Computed values

P63/mmc MoSe2(0001) on Cmcm InPO4(001) | r2SCAN+rVV10 | work of separation W_sep 0.36 J/m^2 | interface dipole -1.20 eV
hexagonal Mg6PtBi2 (#189) | DFT (r2SCAN) | electric field gradient Vzz at Pt 18.5 ×10²¹ V/m² | asymmetry parameter of the electric field gradient at Pt 0.00 | electric field gradient Vzz at Bi 4.89 ×10²¹ V/m² | Bi quadrupolar coupling constant CQ (absolute value) 49.9 MHz | frequency of the uppermost Bi NQR line 8.32 MHz
rhombohedral Ca2Pd3O8 (#166) | DFT (r2SCAN) | polaron mass for electrons 2.3 m_e | hole-polaron mass m_pol 8.7 m_e
Ca2CuRuO6 (C2) | DFT (r2SCAN) | molecular-field ordering temperature 237 K | Curie–Weiss temperature -187 K | spin-wave stiffness 814 meV Å² | exchange stiffness constant 2.9 pJ/m